Formula, Symmetry, System, Method, "Dimensionless figure of merit at 900 K, optimized over hole concentration, with the phonon thermal conductivity scaled from 300 K"
monoclinic Zn3TeSe2, Cc, -, "derived from AMSET without the carriers' screening of phonons (r2SCAN's bands fitted to HSE06's, with spin-orbit coupling), and from the phonons' Boltzmann equation (r2SCAN)", 0.294
trigonal Zn7MgO8, P3m1, -, "derived from AMSET without the carriers' screening of phonons (r2SCAN's bands fitted to HSE06's, with spin-orbit coupling), and from the phonons' Boltzmann equation (r2SCAN)", 0.073
SrP, P-62m, -, "derived from AMSET without the carriers' screening of phonons (r2SCAN's bands fitted to HSE06's, with spin-orbit coupling), and from the phonons' Boltzmann equation (r2SCAN)", 0.264
orthorhombic Mg3K2SiP4, C222, -, "derived from AMSET without the carriers' screening of phonons (r2SCAN's bands fitted to HSE06's, with spin-orbit coupling), and from the phonons' Boltzmann equation (r2SCAN)", 0.526
trigonal SrLi2SiO4, P3_121, -, "derived from AMSET without the carriers' screening of phonons (r2SCAN's bands fitted to HSE06's, with spin-orbit coupling), and from the phonons' Boltzmann equation (r2SCAN)", 0.0445
monoclinic Ga2Cu2SeS3, C2, -, "derived from AMSET without the carriers' screening of phonons (r2SCAN's bands fitted to HSE06's, with spin-orbit coupling), and from the phonons' Boltzmann equation (r2SCAN)", 0.65
orthorhombic Zn2MgO3, Cmc2_1, -, "derived from AMSET without the carriers' screening of phonons (r2SCAN's bands fitted to HSE06's, with spin-orbit coupling), and from the phonons' Boltzmann equation (r2SCAN)", 0.060
wurtzite-derived MgGeN2, -, -, "derived from AMSET without the carriers' screening of phonons (r2SCAN's bands fitted to HSE06's, with spin-orbit coupling), and from the phonons' Boltzmann equation (r2SCAN+rVV10)", 0.017
tetragonal InZn2AgS4, I-42m, -, "derived from AMSET without the carriers' screening of phonons (r2SCAN's bands fitted to HSE06's, with spin-orbit coupling), and from the phonons' Boltzmann equation (r2SCAN)", 0.857
foordite Nb2SnO6, -, -, "derived from AMSET without the carriers' screening of phonons (r2SCAN's bands fitted to HSE06's, with spin-orbit coupling), and from the phonons' Boltzmann equation (r2SCAN)", 0.148
orthorhombic ZnMg3Se4, Pmn2_1, temperature: 300, "derived from AMSET without the carriers' screening of phonons (r2SCAN's bands fitted to HSE06's, with spin-orbit coupling), and from the phonons' Boltzmann equation (r2SCAN+rVV10)", 0.13
rhombohedral BiYSe3, R3m, -, "derived from AMSET without the carriers' screening of phonons (r2SCAN's bands fitted to HSE06's, with spin-orbit coupling), and from the phonons' Boltzmann equation (r2SCAN+rVV10)", 0.416
rhombohedral PdCa4O6, R-3c, -, "derived from AMSET without the carriers' screening of phonons (r2SCAN's bands fitted to HSE06's, with spin-orbit coupling), and from the phonons' Boltzmann equation (r2SCAN)", 0.085
rhombohedral SnCu2Br6, R-3, -, "derived from AMSET without the carriers' screening of phonons (r2SCAN's bands fitted to HSE06's, with spin-orbit coupling), and from the phonons' Boltzmann equation (r2SCAN+rVV10)", 1.232
tetragonal Al2SbP, I-42d, -, "derived from AMSET without the carriers' screening of phonons (r2SCAN's bands fitted to HSE06's, with spin-orbit coupling), and from the phonons' Boltzmann equation (r2SCAN+rVV10)", 0.307
ScIn3S6, I41/amd, "temperature: 900, bands: hse06, carriers: holes, doping: 19", "derived from AMSET without the carriers' screening of phonons (r2SCAN's bands fitted to HSE06's, with spin-orbit coupling), and from the phonons' Boltzmann equation (r2SCAN)", 0.388
monoclinic ZnCd2Te3, Cc, -, "derived from AMSET without the carriers' screening of phonons (r2SCAN's bands fitted to HSE06's, with spin-orbit coupling), and from the phonons' Boltzmann equation (r2SCAN+rVV10)", 0.813
rhombohedral GaSc3O6, R-3, -, "derived from AMSET without the carriers' screening of phonons (r2SCAN's bands fitted to HSE06's, with spin-orbit coupling), and from the phonons' Boltzmann equation (r2SCAN)", 0.057
zincblende ZnTe, -, -, "derived from AMSET without the carriers' screening of phonons (r2SCAN's bands fitted to HSE06's, with spin-orbit coupling), and from the phonons' Boltzmann equation (r2SCAN+rVV10)", 0.311
rhombohedral PdBa4O6, R-3c, -, "derived from AMSET without the carriers' screening of phonons (r2SCAN's bands fitted to HSE06's, with spin-orbit coupling), and from the phonons' Boltzmann equation (r2SCAN)", 0.104
rhombohedral ZrI2, R3m, -, "derived from AMSET without the carriers' screening of phonons (r2SCAN's bands fitted to HSE06's, with spin-orbit coupling), and from the phonons' Boltzmann equation (r2SCAN+rVV10)", 1.564
tetragonal ZrGe2O6, P4_2/mnm, "temperature: 900, bands: hse06, carriers: holes, doping: 19", "derived from AMSET without the carriers' screening of phonons (r2SCAN's bands fitted to HSE06's, with spin-orbit coupling), and from the phonons' Boltzmann equation (r2SCAN+rVV10)", 0.050
orthorhombic CdMg2Se3, Cmc2_1, temperature: 300, "derived from AMSET without the carriers' screening of phonons (r2SCAN's bands fitted to HSE06's, with spin-orbit coupling), and from the phonons' Boltzmann equation (r2SCAN+rVV10)", 0.309
GaAl4Sb5, I-4, temperature: 300, "derived from AMSET without the carriers' screening of phonons (r2SCAN's bands fitted to HSE06's, with spin-orbit coupling), and from the phonons' Boltzmann equation (r2SCAN+rVV10)", 0.317